First-principles data

α-quartz SiO2(10-10) with 7.6 vicinal silanols per nm², etch step (*O)3SiF + HF(g) → (*O)2SiF2 + *OH (HF breaking the Si-O back bond), 1.31 nm² cell
functional: r²SCAN+rVV10
Si-F distance at the transition state (a bond that the reaction forms): 2.06 Å
O-H distance at the transition state (a bond that the reaction forms): 1.11 Å
F-H distance at the transition state (a bond that the reaction breaks): 1.27 Å
Si-O distance at the transition state (a bond that the reaction breaks): 1.78 Å
lower bound on the transition state's imaginary frequency: 462 cm-1